dissociation of Al(CH3)2Cl* into Al(CH3)Cl* and CH3* on the Al-terminated Al3Ti(110) slab precovered by N(CH3)2 at 3.6 per nm², 1.4 nm² cell by r2SCAN+rVV10//rev-vdW-DF2 (remark: the same calculation in rev-vdW-DF2 missed its lab check on clean surfaces' barriers; the layer rearranges into a higher form than its reference, and a lower one may exist; no saddle, as the path falls straight to the products) -> energy of the proposed path's top relative to the gas-phase reactant -0.48 eV